{"compound": "atomic boron overlayer on the molybdenum (110) surface", "system": "lateral cell area: 1.12 nm²", "method": "r2SCAN+rVV10//rev-vdW-DF2", "remark": "lies above a mixture of thinner and denser layers in rev-vdW-DF2", "mean energy of formation per adsorbate from BH3(g) and H2(g) at 2.7 per nm² [eV]": -1.37, "mean energy of formation per adsorbate from BH3(g) and H2(g) at 8.0 per nm² [eV]": -1.50, "mean energy of formation per adsorbate from BH3(g) and H2(g) at 14.3 per nm² [eV]": -1.44, "mean energy of formation per adsorbate from BH3(g) and H2(g) at 16.9 per nm² [eV]": -1.42}